First-principles data

## monoclinic ZrO2, point defect Co_Zr, charge 0, spin 5/2, about C1 symmetry, nucleus: O with 1 Co at 2.14 Å and 2 Zr at 2.26 to 2.29 Å, 2.14 Å from the atom with the most spin
r²SCAN on HSE06 geometries results
remark: in a test radical the isotropic part was over 25% off the all-electron value
isotropic ¹⁷O hyperfine coupling a: -27.9 MHz
axial ¹⁷O hyperfine coupling b (A∥ = a + 2b): -21.0 MHz

## amorphous Ga-Zn-O with Ga:Zn = 1:5, O atom (of a hydroxyl; neighbours Zn at 2.01 Å (which has 4 O), Zn at 2.05 Å (4 O), Zn at 2.16 Å (4 O); H at 1.002 Å; 1.0 Å from the defect) at interstitial H (charge +1; as a hydroxyl; nearest metals Zn at 2.3 Å, Zn at 2.3 Å, Zn at 2.4 Å, Zn at 2.6 Å and Zn at 2.9 Å), 1 eV broadening, energy scale calibrated to ZnO's measured peak
r²SCAN with a full core hole results
remark: not checked against measurements; a learned potential made the glass
peak cross-section of the O K-edge absorption (1st of 3 peaks): 1.08 Mb
peak cross-section of the O K-edge absorption (2nd of 3 peaks): 1.47 Mb
peak cross-section of the O K-edge absorption (3rd of 3 peaks): 0.36 Mb

## amorphous In-Ga oxide (In:Ga = 1:5), Ga atom (neighbours O at 1.80, 1.83, 1.86 and 2.05 Å; nearest metal In at 3.02 Å; 2.29 Å from the defect) at an O vacancy (charge +2; the missing O was bonded to 1 In and 2 Ga; nearest metals Ga at 1.7 Å, Ga at 2.3 Å, In at 2.5 Å, Ga at 3.0 Å and Ga at 3.2 Å)
HSE06 ΔSCF on r²SCAN geometries results
remark: not checked against measurements; a learned potential made the glass; without the cell's charged background, about 0.2 eV higher per unit of positive charge
core-level Ga 2p binding-energy shift (relative to its element's mean in the defect-free film): 0.08 eV

## AlH3(N(CH3)3) adsorbed on Al/Ni-terminated NiAl(110) precovered with 0.6 iPr-amd per nm², 1.64 nm² cell, iPr-amd: N,N'-diisopropylacetamidinate
rev-vdW-DF2 results
remark: this method missed its lab check on clean surfaces
adsorption energy (negative if bound): -1.90 eV

## gas-phase protolysis TaH3Cp2 + CH3SH → TaH2(CH3S)Cp2 + H2
transition-state theory with Eckart tunneling on PW6B95-D3(BJ)//ωB97X-D3(BJ) results
remark: the same calculation in ωB97M-V missed its lab check on rates
log10 of the rate constant in cm³ molecule⁻¹ s⁻¹ (100 °C, high-pressure limit): -29.9
log10 of the rate constant in cm³ molecule⁻¹ s⁻¹ (200 °C, high-pressure limit): -26.6
log10 of the rate constant in cm³ molecule⁻¹ s⁻¹ (300 °C, high-pressure limit): -24.4
log10 of the rate constant in cm³ molecule⁻¹ s⁻¹ (400 °C, high-pressure limit): -22.9

## interstitial potassium near the interface between Si4O5N2 and Si(001), 0.3 Å into the Si from interface 2, bonded to 1 H + 2 N + 6 O at charge +1, bonded to 1 H + 2 N + 2 O + 2 Si at charge -1, Fermi level at the VBM of Si, against bcc K
HISS results
remark: one site in one model; includes a wider rearrangement of the stack; a hybrid's energy for a metal is a doubtful reference; not checked against measurements
formation energy (charge 0): 3.43 eV
formation energy (charge -1): 4.87 eV

## amorphous In-Ga-Zn-O (In:Ga:Zn = 1:2:1), O atom (bonded to 2 Ga and 1 Zn; 2.74 Å from the defect) at an O vacancy (charge 0; the missing O was bonded to 2 Ga and 1 Zn; nearest metals Ga at 1.6 Å, Ga at 1.9 Å, Zn at 2.6 Å, Ga at 3.0 Å and Ga at 3.1 Å)
LAK on r²SCAN geometries results
remark: such values missed their lab check; a learned potential made the glass
quadrupole coupling C_Q of ¹⁷O: 5.34 MHz

## SiH3N(CH3)2_ad → N(CH3)2_ad + SiH3_ad on O-precovered Mo3Si(110) (Si-term., 16.3 O_ad/nm²), 1.35 nm² cell
harmonic transition-state theory on optB88-vdW//rev-vdW-DF2 results
remark: the same calculation in rev-vdW-DF2 missed its lab check on clean surfaces' barriers; the barrier may be too high, as the path starts above the reactants' lowest state; the surface itself rearranges; counts from the reactant's rearranged layer; the top may be too high, as its layer is in a higher form than the reactant's; the search may have missed a lower arrangement of the layer; may include a further rebuilding of the surface; any barrier to entering the layer is left out; may be too fast, as any rise to the separated fragments isn't counted
log10 of the reaction probability per collision from the gas (300 °C, if the layer doesn't block it): -6.4